Calculated properties

According to RPBE on rescaled rev-vdW-DF2 geometries, subsurface interstitial H under the ferromagnetic Co(0001) surface (2.1 H atoms/nm², most stable site 2.15 to 4.3 Å deep) (remark: the same calculation in rev-vdW-DF2 missed its lab check on pure metals) has an E_abs(H) vs. ½ H2(g) (exothermic if < 0) of 0.26 eV and an energy relative to the adsorbed state H* of 0.65 eV. At the transition-state theory on r2SCAN+rVV10 (no better than guessing on published processes) level, the initial uptake of HfI4 after the inhibitor aniline (100 Pa; a full layer wherever it stays) on clean W(110) vs. a-Si3N4 bearing 4.3 NH2/nm² and 4.3 NH/nm² (precursor at 10 Pa) (remark: this method missed its lab check on sticking probabilities; first steps on ideal surfaces, not a film's selectivity; one patch of a glass that a learned potential made; the slab has a lower form; this approach missed its lab check on selectivity; uptake on Si3N4 may be too high; uptake on W(110) may be too high) shows a log10 of the relative uptake rate on W(110) versus Si3N4 at 150 °C of 0.0, a log10 of the relative uptake rate on W(110) versus Si3N4 at 250 °C of 0.0 and a log10 of the relative uptake rate on W(110) versus Si3N4 at 350 °C of 0.0. At the LAK on r2SCAN geometries level, an O atom (bonded to 1 In, 2 Ga and 1 Zn at 1.84 to 2.30 Å) in amorphous In-Ga-Zn oxide (In:Ga:Zn = 1:2:1) (defect-free, quenched sample 1) (remark: such values missed their lab check; a learned potential made the glass; the sign means little, as η is near 1) shows a ¹⁷O NMR quadrupolar coupling parameter C_Q of 3.52 MHz. According to RPBE, fcc Cu Σ9 (114)[1-10] symmetrical tilt grain boundary with Al impurity (one solute atom per 1.08 nm²) (remark: only its sign in r2SCAN was checked against measurements) has a Rice-Wang strengthening energy per solute atom (positive = strengthening, negative = embrittling), solute in its most stable site on either fracture surface of -0.01 eV. At the RPBE//rev-vdW-DF2 level, the reaction CCCC* → 2 C2* on Si-terminated CoSi2(111) (remark: not checked against measurements; the surface itself rearranges) shows a reaction energy with each species adsorbed separately of 0.21 eV. At the ωB97M-V//ωB97X-D3(BJ) level, the gas-phase ion-pair formation e⁻ + CuCl(CNMe) → Cu(CNMe)⁺ + Cl⁻ + e⁻ (CNMe: methyl isocyanide) (remark: not checked against measurements) shows a thermochemical threshold E_th(0 K) of 7.02 eV. According to PBEsol ΔSCF on r2SCAN+rVV10 geometries, a Ta atom (in C8H24N4Ta; bonded to 4 N, and to Mo of the surface) of the adsorbed product of the step Ta(NMe2)5 → Ta(NMe2)4* + NMe2* on bare Mo(110) (coverage 0.89 per nm²) (remark: not checked against measurements; the product may have lower forms; less sure for a transition metal in a compound) has a core-level Ta 4f7/2 binding-energy shift (relative to Ta bonded to 5 N in gaseous Ta(NMe2)5, after adding the adsorbate-free surface's work function) of -0.52 eV. At the scalar-relativistic LDA level, a pair of neutral O and W atoms in vacuum (lowest electronic state found, head-on collision, by centre-of-mass energy) (remark: not checked against measurements) shows a r_min(E = 300 eV) of 0.673 angstrom, a r_min(E = 1000 eV) of 0.4764 angstrom and a r_min(E = 3000 eV) of 0.3245 angstrom. According to ωB97M-V/C-PCM//B3LYP-D4, the aqueous cleavage of the Si-O bond of Si(OSiH3)2(OH)-OSiH3 (a cluster model of SiO2) by acid hydrolysis with H3O⁺ (3 further explicit waters, etchant at 1 mol/L, associative path) (remark: this method missed its lab check; the change with temperature is unreliable; probably too high, as the hydronium must stay beside the bond) has a decadic logarithm of the Eyring–Polanyi rate per bond in s⁻¹ at 80 °C with etchant at 1 mol dm⁻³ of -2.9 and a decadic logarithm of the Eyring–Polanyi rate per bond in s⁻¹ at 160 °C with etchant at 1 mol dm⁻³ of -2.0. At the DFT-r2SCAN level, Cu at the Σ3 (112)[1-10] symmetric tilt grain boundary in fcc Rh (one solute atom per 0.71 nm²) (remark: not checked against measurements) shows a surface binding energy of the solute relative to a substitutional site in bulk Rh, negative for binding, at the most stable site on either fracture surface of -0.60 eV. At the DFT-PBEsol level, the band of the antisymmetric deformation of CH3 bonded to N (4 modes per cell) at the reacting site after the step SiMe3(NMe2) → SiMe3* + NMe2* on clean silicon (100) surface with p(2×2) dimer buckling (1.2 nm² cell) (remark: not checked against measurements; the product may have lower forms; rough, from few k-points) shows an I_IR per cell (in-plane, x + y) of 200 km/mol. At the DFT-r2SCAN level, an O atom (bonded to 3 Ga and 1 Zn; 2.94 Å from the defect) at an O vacancy holding one H (charge +1; as H on metal; the missing O was bonded to 2 Ga and 2 Zn; nearest metals Ga at 1.8 Å, Zn at 2.1 Å, Ga at 2.4 Å, Zn at 2.6 Å and Ga at 3.4 Å) in amorphous Ga-Zn oxide (Ga:Zn = 2:1) (remark: such values missed their lab check; a learned potential made the glass) shows a ¹⁷O NMR quadrupolar coupling parameter C_Q of -2.99 MHz and a quadrupolar asymmetry parameter η_Q of 0.89. At the ωB97M-V/SMD//B3LYP-D4 level, the second transition state in the aqueous cleavage of the Si-O bond of Si(NHSiH3)2(OH)-OSiH3 (a cluster model of silicon oxynitride) by OH⁻ (3 further explicit waters, etchant at 1 mol/L, associative path; at this point: Si-O breaks) shows a WBI(Si–O_leaving) of 0.15, an intrinsic atomic orbital partial charge on the central silicon atom of 1.81 e and an IAO charge q(O) of the leaving atom of -1.05 e. At the HSE06 on r2SCAN geometries level, InGaZnO4 in the R3m structure with 11.1% Ge occupancy of the In positions (dopant density 1.4×10²¹ cm⁻³) (crystal with Ga and Zn in separate layers, periodic array of neutral dopants, at the undoped r2SCAN lattice, no spin-orbit coupling) (remark: not checked against measurements) shows a Fermi velocity relative to that of the undoped band, corrected for supercell zone folding of 1.02, a spectral weight of the unfolded band at the Fermi surface of 95 %, a Ge character of the band at the Fermi surface of 4.2 % and a band weight on replaced host atom (undoped, at FS) of 2.9 %. At the B2GP-PLYP-D3(BJ)//ωB97X-D3(BJ) level, the dissociative (e,2e) ionization of gas-phase Mg(CF3)Cl to CF3⁺ and neutral MgCl (remark: not checked against measurements) shows a thermochemical threshold E_th(0 K) of 11.76 eV. According to HSE06 on r2SCAN+rVV10 geometries, P42/nmc-phase HfO2 whose cation sites are 18.8% Al and whose O sites are 4.69% vacant, the vacancies compensating the dopant (stress-free, one quasi-random Hf26Al6O61 cell) (remark: not checked against measurements; the polar phase is strongly distorted; the tetragonal cell is distorted, and is tetragonal only on average) has a top of the occupied states relative to that of the polar Pca2_1 phase, anion-aligned of -0.04 eV and an E_CBM − E_CBM(polar Pca21 phase), aligned at the anions of 0.10 eV.